Simulation summary

With DFT (PBE), we obtain for Rb4Li2Y3H11 in I4mm an energy of formation of -0.40 eV/atom.